First-principles data

According to DFT (r2SCAN), tetragonal TaNi9Al2 [P4/mmm] (remark: metallic, and in good metals electrons carry most of the heat) has a B/G ratio of 2.02, a longitudinal wave speed cL of 6.19 km s⁻¹, a transverse sound velocity of 3.38 km s⁻¹, an average sound velocity of 3.77 km s⁻¹, a Debye characteristic temperature of 500 K and an amorphous limit of the lattice thermal conductivity of 1.4 W/(m K).